DFT results

Ge₂O₅Sn in Cmmm / r2SCAN+rVV10 / magnetic moment per atom 0.00 μB/atom
RuSi₄Zr₄ in C2/m, (111) face / r²SCAN / vacuum work function 3.89 eV
alpha-Fe₂O₅P / r2SCAN+U / crystal density 4.13 g/cm³ / formation energy with respect to competing phases 1 meV atom⁻¹; vs experimental value: density = 4.18 g/cm³ (single crystal, direct density measurement)
N₄Nb₃V in P6₃/mmc / r²SCAN / calculated bandgap 0.00 eV
NTa₄ in P2₁/c / r²SCAN / formation energy -0.62 eV per atom
C₄Sr₃Te in C2/m / r2SCAN+rVV10 / formation energy -0.59 eV per atom
B₁₀H₈Mg in C2/c / the RPA on the volume (on r2SCAN's orbitals) / RPA equilibrium volume 13.66 Å^3/atom
B₄₉C₇Tm₃ in P1, (001) face / r²SCAN (remark: may be polar) / γ_surf 2.96 J m-2